- Mn4Co8Al2SnSi (C2/m): SOGGA (remark: doubtful: it includes the strain energy of another functional's geometry) formation energy referenced to the R-3m phases of Mn2Co4AlSn and Mn2Co4AlSi 3.671 meV per atom